When an ordered monolayer of the carboxylic acid C19H38O2 (R-COOH → RCOO* + ½ H2, R = octadecyl) on bare CoSi2(111), ending in a Si-Co-Si trilayer (3.28 molecules per nm², 2 per cell) is calculated with r2SCAN+rVV10 on rev-vdW-DF2 geometries (remark: not checked against measurements), the reaction energy per molecule relative to the uncoated surface and gas-phase molecules (negative = favorable) is -2.60 eV and the substrate work function before coating is 5.34 eV.

When an ordered monolayer of the carboxylic acid C7H5F9O2 (R-COOH → RCOO* + ½ H2, R = 1H,1H,2H,2H-perfluorohexyl) on adsorbate-free Ag(111) surface (3.47 molecules per nm², 1 per cell) is calculated with rev-vdW-DF2 (remark: not checked against measurements), the reaction energy per molecule relative to the uncoated surface and gas-phase molecules (negative = favorable) is -0.65 eV, the area-normalised energy of reaction between the uncoated substrate and the vapour (negative when exothermic) is -2.3 eV/nm² and the substrate work function before coating is 4.76 eV.

We ran rev-vdW-DF2 on an ordered monolayer of the phosphonic acid C12H24F3O3P (R-PO(OH)2 → RPO3H* + ½ H2, R = 12,12,12-trifluorododecyl) on adsorbate-free Co(0001) surface (3.17 molecules per nm², 1 per cell) (remark: not checked against measurements) and found that its reaction energy per molecule relative to the uncoated surface and gas-phase molecules (negative = favorable) is -2.54 eV, its area-normalised energy of reaction between the uncoated substrate and the vapour (negative when exothermic) is -8.1 eV/nm² and its substrate work function before coating is 5.22 eV.

When an ordered monolayer of the thiol C11H25NS (R-SH → RS* + H*, R = 11-aminoundecyl, H* on a surface anion) on bare wurtzite ZnO(10-10) (4.47 molecules per nm², 3 per cell) is calculated with rev-vdW-DF2 (remark: not checked against measurements), the reaction energy per molecule relative to the uncoated surface and gas-phase molecules (negative = favorable) is -2.72 eV and the area-normalised energy of reaction between the uncoated substrate and the vapour (negative when exothermic) is -12.2 eV/nm².

We ran r2SCAN+rVV10 on rev-vdW-DF2 geometries on an ordered monolayer of the carboxylic acid C9H18O2 (R-COOH → RCOO* + H*, R = octyl, H* on a surface anion) on unmodified GaN (10-10) surface (2.43 molecules per nm², 2 per cell) (remark: not checked against measurements) and found that its reaction energy per molecule relative to the uncoated surface and gas-phase molecules (negative = favorable) is -4.27 eV.

We ran BEEF-vdW on rev-vdW-DF2 geometries on an ordered monolayer of the sulfonic acid C10H5F17O3S (R-SO3H → RSO3* + H*, R = 1H,1H,2H,2H-perfluorodecyl, H* on a surface anion) on clean β-Ga2O3(010) (1.46 molecules per nm², 1 per cell) (remark: not checked against measurements; the uncoated surface has a lower, rebuilt form) and found that its reaction energy per molecule relative to the uncoated surface and gas-phase molecules (negative = favorable) is -3.78 eV.

We ran r2SCAN+rVV10 on rev-vdW-DF2 geometries on an ordered monolayer of the thiol C18H38S (R-SH → RS* + H*, R = octadecyl, H* on a surface anion) on unmodified RuO2 (110) surface (5.1 molecules per nm², 2 per cell) (remark: not checked against measurements; r2SCAN+rVV10's magnetism here may be an artefact; without spin, though the layer may be magnetic) and found that its reaction energy per molecule relative to the uncoated surface and gas-phase molecules (negative = favorable) is -3.34 eV.

We ran rev-vdW-DF2 on an ordered monolayer of the carboxylic acid C7H5F9O2 (R-COOH → RCOO* + ½ H2, R = 1H,1H,2H,2H-perfluorohexyl) on adsorbate-free Ta(110) surface (2.61 molecules per nm², 1 per cell) (remark: not checked against measurements; a carboxylate has bent over, and binds through its carbon too) and found that its reaction energy per molecule relative to the uncoated surface and gas-phase molecules (negative = favorable) is -3.85 eV and its area-normalised energy of reaction between the uncoated substrate and the vapour (negative when exothermic) is -10.0 eV/nm².

We ran optB88-vdW on rev-vdW-DF2 geometries on an ordered monolayer of the phosphonic acid C8H19O3P (R-PO(OH)2 → RPO3H* + ½ H2, R = octyl) on bare (0001) surface of θ-TaN ending in an Ta layer (3.84 molecules per nm², 2 per cell) (remark: not checked against measurements; the uncoated surface has a lower, rebuilt form; a head's P has sunk onto the metal, so it's no plain phosphonate; a packing that reacted further is lower, so the layer may not last; a proton has passed between the heads, so the equation gives their average form) and found that its reaction energy per molecule relative to the uncoated surface and gas-phase molecules (negative = favorable) is -4.25 eV.

We ran optB88-vdW on rev-vdW-DF2 geometries on an ordered monolayer of the phosphonic acid C10H6F17O3P (R-PO(OH)2 → RPO3H* + H*, R = 1H,1H,2H,2H-perfluorodecyl, H* on a surface anion) on bare monoclinic ZrO2(001) (2.48 molecules per nm², 2 per cell) (remark: not checked against measurements; the surface may rebuild to a lower form; protons moved, so the layer isn't quite the equation's product; includes a rearrangement of the surface) and found that its reaction energy per molecule relative to the uncoated surface and gas-phase molecules (negative = favorable) is -4.82 eV.

When an ordered monolayer of the thiol C6HF5S (R-SH → RS* + H*, R = pentafluorophenyl, H* on a surface anion) on bare rutile SnO2(110) (3.11 molecules per nm², 2 per cell) is calculated with r2SCAN+rVV10 on rev-vdW-DF2 geometries (remark: not checked against measurements; sensitive to the slab's thickness), the reaction energy per molecule relative to the uncoated surface and gas-phase molecules (negative = favorable) is -2.35 eV.

When an ordered monolayer of the amine C12H27N (R-NH2 → RNH2*, R = dodecyl) on adsorbate-free Nb(110) surface (4.34 molecules per nm², 1 per cell) is calculated with rev-vdW-DF2 (remark: not checked against measurements), the reaction energy per molecule relative to the uncoated surface and gas-phase molecules (negative = favorable) is -1.84 eV, the area-normalised energy of reaction between the uncoated substrate and the vapour (negative when exothermic) is -8.0 eV/nm² and the substrate work function before coating is 4.68 eV.

We ran r2SCAN+rVV10 on rev-vdW-DF2 geometries on an ordered monolayer of the sulfonic acid C6H6O3S (R-SO3H → RSO3* + H*, R = phenyl, H* on a surface anion) on unmodified AlN (10-10) surface (2.59 molecules per nm², 2 per cell) (remark: not checked against measurements) and found that its reaction energy per molecule relative to the uncoated surface and gas-phase molecules (negative = favorable) is -5.47 eV.

When an ordered monolayer of the thiol C2H6S (R-SH → RS* + H*, R = ethyl, H* on a surface anion) on bare rutile TiO2(110) (5.23 molecules per nm², 2 per cell) is calculated with r2SCAN+rVV10 on rev-vdW-DF2 geometries (remark: not checked against measurements; sensitive to the slab's thickness; not every molecule is bonded to the surface; protons moved, so the layer isn't quite the equation's product), the reaction energy per molecule relative to the uncoated surface and gas-phase molecules (negative = favorable) is -0.84 eV.

When an ordered monolayer of the thiol C8H18S (R-SH → RS* + ½ H2, R = octyl) on bare Ni(111) (3.85 molecules per nm², 1 per cell) is calculated with optB88-vdW on rev-vdW-DF2 geometries (remark: not checked against measurements), the reaction energy per molecule relative to the uncoated surface and gas-phase molecules (negative = favorable) is -2.49 eV.

We ran r2SCAN+rVV10 on rev-vdW-DF2 geometries on an ordered monolayer of the amine C18H39N (R-NH2 → RNH2*, R = octadecyl) on adsorbate-free Re(0001) surface (3.81 molecules per nm², 1 per cell) (remark: not checked against measurements) and found that its reaction energy per molecule relative to the uncoated surface and gas-phase molecules (negative = favorable) is -2.69 eV and its substrate work function before coating is 5.18 eV.